Calculated properties

TiFePb [P63/mmc] / PBEsol+SOC (remark: not the ground state) / DOS within ~0.2 eV of EF 1.237 states/eV per atom / maximum absolute local orbital moment 0.096 μB
hexagonal Sr3PtIn3Sn2 [P-62m], uniaxial strain ε = -0.5% along [0001] / LDA / DOS within ~0.2 eV of EF 0.403 states/eV per atom
tetragonal WO2 [I41/amd] / r²SCAN+rVV10 (remark: doubtful) / DOS within ~0.2 eV of EF 0.276 states/eV per atom
monoclinic Ti2ReS3Se3 [Cm] / r²SCAN+rVV10 / DOS within ~0.2 eV of EF 0.217 states/eV per atom
hexagonal Mo2Co3Ni3 [P-6m2] / r²SCAN-L / DOS within ~0.2 eV of EF 0.961 states/eV per atom
tetragonal PbGeTe6 [P4/mmm] / TM / DOS within ~0.2 eV of EF 0.397 states/eV per atom
tetragonal CrRh4 [I4/m], (001) in-plane biaxial strain of -3% / rSCAN / DOS within ~0.2 eV of EF 0.919 states/eV per atom / spin polarisation in the vicinity of the Fermi level 29.75 % / maximum local spin moment 2.755 μB
alpha-Sn / WC / DOS within ~0.2 eV of EF 0.072 states/eV per atom